Calculated properties

DFT-HSE06 gives trirutile ZnTa2O6 a calculated lowest direct bandgap of 4.439 eV. Experimentally, ZnTa2O6 (Pbcn) has a band gap of 4.36 eV.
HSE06@PBE predicts that Al2 Ga3 In1 P6 in Pm (under uniaxial strain of +1% in the [010] direction) has a calculated lowest direct bandgap of 2.242 eV.
DFT-r2SCAN gives 2H-WSe2 in P63/mmc a calculated lowest direct bandgap of 1.501 eV. When it is measured, the smallest direct gap is 1.71 eV (2H, 77 K, A exciton transition energy, exciton binding not added).
DFT-PBEsol predicts that O6 Sn1 Sr1 Zr2 in P4/mmm has a calculated lowest direct bandgap of 2.885 eV.
HSE06@PBE predicts that Mg2 O3 Zn1 in P-3m1 (ε_biax = -1% in the (11-20) plane) has a calculated lowest direct bandgap of 5.194 eV.
GLLB-SC predicts that Ge1 O8 Si3 in C2 (under uniaxial strain of -1.2% in the [010] direction) has a calculated lowest direct bandgap of 8.302 eV.
HSE06@PBE gives GaAlSb2 in R3m a calculated lowest direct bandgap of 0.623 eV.
PBE0@PBE predicts that WMoO6 in P21/c has a calculated lowest direct bandgap of 2.360 eV.